Simulation summary

At the r2SCAN+rVV10 level, Ca2BiO4 [Pbam] shows a magnetic moment of 0.00 Bohr magnetons per atom.
According to r2SCAN+U, CuCdF₄ [I4/mcm, tetragonal] has a magnetic moment of 0.00 Bohr magnetons per atom.
At the r2SCAN meta-GGA level, Zr₆OsSb₂ [P-62m, hexagonal] shows a magnetic moment of 0.00 Bohr magnetons per atom.
According to HSE06+D3, Cu₂ZnIn₂S₅ [Cm, monoclinic] has a magnetic moment of 0.00 Bohr magnetons per atom.
At the r2SCAN meta-GGA level, AgPS₃ [C2/m, monoclinic] shows a magnetic moment of 0.00 Bohr magnetons per atom.
According to r2SCAN+rVV10, Ba₅Nb₂O₉(O₂) [C2/c, monoclinic] has a magnetic moment of 0.00 Bohr magnetons per atom.
According to r2SCAN+rVV10, Ca₂ZnSe₃ [Cc, monoclinic] has a magnetic moment of 0.00 Bohr magnetons per atom.
According to r2SCAN+rVV10, Bi₃PTe₂ [C2/c, monoclinic] has a magnetic moment of 0.00 Bohr magnetons per atom.
At the r2SCAN meta-GGA level, W₂Fe₂₁C₆ [Fm-3m, cubic] shows a magnetic moment of 1.49 Bohr magnetons per atom.
At the r2SCAN meta-GGA level, Tc₃Fe₁₃ [Amm2, orthorhombic] shows a magnetic moment of 2.05 Bohr magnetons per atom.
According to HSEsol, Ag₃SnTe₃ [R-3, rhombohedral] has a magnetic moment of 0.00 Bohr magnetons per atom.
At the r2SCAN meta-GGA level, La2Ni4CuB4 [C2/m] shows a magnetic moment of 0.00 Bohr magnetons per atom.
At the HSE06 hybrid DFT level, Li₂CdTiO₄ [Pmn2₁, orthorhombic] shows a magnetic moment of 0.00 Bohr magnetons per atom.
At the r2SCAN+rVV10 level, LiSmTe2 [R-3m] (remark: 4f moments left out) shows a magnetic moment of 0.00 Bohr magnetons per atom.
At the r2SCAN meta-GGA level, U₂Ga₃Al [P-6m2, hexagonal] shows a magnetic moment of 0.00 Bohr magnetons per atom.
According to r2SCAN+D4, SiSeS [P2₁/c, monoclinic] has a magnetic moment of 0.00 Bohr magnetons per atom.
According to r2SCAN meta-GGA, BaLa₄Ti₄O₁₅ [P3c1, trigonal] has a magnetic moment of 0.00 Bohr magnetons per atom.
At the r2SCAN meta-GGA level, Ba₅Nb₃O₁₃ [P6₃/m, hexagonal] shows a magnetic moment of 0.00 Bohr magnetons per atom.
According to r2SCAN meta-GGA, MgAg₅Al₂ [Immm, orthorhombic] has a magnetic moment of 0.00 Bohr magnetons per atom.
At the r2SCAN meta-GGA level, BaSiO₃ [P2₁/c, monoclinic] shows a magnetic moment of 0.00 Bohr magnetons per atom.
According to HSE06+D3, Ba₅Ti₂N₆ [P-1, triclinic] has a magnetic moment of 0.00 Bohr magnetons per atom.
At the r2SCAN meta-GGA level, SrGaO(BO₃) [Ccc2, orthorhombic] shows a magnetic moment of 0.00 Bohr magnetons per atom.
According to r2SCAN meta-GGA, Y₄CdS₂ [Cmcm, orthorhombic] has a magnetic moment of 0.00 Bohr magnetons per atom.
According to r2SCAN meta-GGA, Rb₂TiV₂O₈ [P4bm, tetragonal] has a magnetic moment of 0.00 Bohr magnetons per atom.